{"formula": "(110)-oriented VNi₂Zn surface", "sg": "P4/mmm, tetragonal", "case": "5.4 Å film", "xc": "GGA-PBEsol", "surface energy [J/m²]": 2.44}
{"formula": "(100)-oriented Pd₄Cu₅ surface", "sg": "I4/mmm, tetragonal", "case": "8.0 Å film", "xc": "GGA-PBEsol", "density of states within about 0.2 eV of the Fermi level [states/eV per atom]": 0.707}
{"formula": "orthorhombic perovskite potassium niobium oxide", "case": "neutral Nb-on-K antisite, 30-atom cell", "xc": "r2SCANh", "remark": "doubtful: the moment doesn't fit the electron count, so bands are partly filled on this k-mesh", "theoretical widest gap near the Fermi level [eV]": 2.046, "theoretical gap between filled and empty levels [eV]": 0.000, "net spin moment of the cell [μB]": 1.25, "largest spin moment on one atom [μB]": 0.453}
{"formula": "Zr₂AuGe₂", "sg": "P4/mbm, tetragonal", "case": "Sc on the Zr site, 1 in 12", "xc": "HSE", "density of states within about 0.4 eV of the Fermi level [states/eV per atom]": 0.292}
{"formula": "SrNbIr", "sg": "P4/nmm, tetragonal", "case": "Hf on the Nb site, 1 in 8", "xc": "rev-vdW-DF2", "remark": "doubtful: it includes the strain energy of another functional's geometry", "substitution energy [eV]": -0.86}
{"formula": "FeCuO₃", "sg": "R3̄, rhombohedral", "xc": "r²SCAN", "remark": "not the ground state", "largest spin moment on one atom [μB]": 1.889}
{"formula": "Hf₅Sb₃", "sg": "Fmmm, orthorhombic", "case": "neutral Hf interstitial, 32-atom cell", "xc": "HSE", "density of states within about 0.4 eV of the Fermi level [states/eV per atom]": 0.425}
{"formula": "BaSr₂CaSe₄", "sg": "P2/m, monoclinic", "case": "neutral Ca-on-Sr antisite (site 1 of 2), 32-atom cell, from the pure elements", "xc": "r²SCAN", "formation energy [eV]": 0.37}
{"formula": "Sn₄S₄Te₃Se", "sg": "Pm, monoclinic", "xc": "r2SCAN+D3(BJ)", "density of states within about 0.4 eV of the Fermi level [states/eV per atom]": 0.136, "energy of mixing from SnSSe and SnSTe in the Pmc21 structure [meV/atom]": 7.946}
{"formula": "(101)-oriented RuAl₈ surface", "sg": "I4/mmm, tetragonal", "case": "14.2 Å film", "xc": "HSE", "remark": "doubtful: it includes the strain energy of another functional's geometry", "surface energy [J/m²]": 1.15}
{"formula": "(010)-oriented Zr₆C₂O surface", "sg": "Pnnm, orthorhombic", "case": "5.6 Å film", "xc": "r²SCAN", "theoretical band gap [eV]": 0.00}
{"formula": "NbRuN", "sg": "P4/nmm", "xc": "GGA-PBEsol", "theoretical band gap [eV]": 0.00}
{"formula": "Bi2Te3-type diindium tritelluride", "case": "Sc on the In site, 1 in 14", "xc": "r²SCAN", "density of states within about 0.4 eV of the Fermi level [states/eV per atom]": 0.296}
{"formula": "NbMo₄SSe₉", "case": "neutral Mo-on-Se antisite (site 2 of 5) in a sheet, 30-atom cell", "xc": "HSE", "density of states within about 0.4 eV of the Fermi level [states/eV per atom]": 0.021}
{"formula": "1T'-tungsten telluride", "sg": "P2₁/m, monoclinic", "case": "isolated sheet, 2 layers", "xc": "r2SCAN+D3(BJ)", "mean distance to the nearest neighbour [Å]": 2.742, "height between the outermost atoms [Å]": 11.29, "mean spacing of the layers [Å]": 7.147}
{"formula": "MoW₃Si₄Ge₄", "sg": "Immm, orthorhombic", "xc": "r²SCAN", "density [g/cm³]": 10.20, "mean distance to the nearest neighbour [Å]": 2.620, "lattice constant a [Å]": 4.629, "lattice constant b [Å]": 7.994, "lattice constant c [Å]": 9.240, "mean distance from Mo to its 10 nearest neighbours [Å]": 2.664}